## cubic O3Y2 (Ia-3, No. 206), substitutional nickel impurity at the yttrium site (Ni_Y), charge -2, spin 1/2, on the Y site with 6 O at a mean 2.28 Å, about C1 symmetry, nucleus: Ni with 3 O at 2.01 to 2.06 Å, part of the defect and with the most spin
HSE06 results
remark: not checked against measurements
nickel-61 quadrupolar coupling constant C_Q: 34.3 MHz
asymmetry parameter η: 0.74

## Si-I, nickel–tin complex (Ni_i–Sn_Si), charge +1, spin 1/2, about Cs symmetry, nucleus: Ni with 5 Si at 2.26 to 2.38 Å and 1 Sn at 2.52 Å, part of the defect and with the most spin
HSE06 results
remark: not checked against measurements; sensitive to the k-mesh
nickel-61 quadrupolar coupling constant C_Q: -24.5 MHz
asymmetry parameter η: 0.16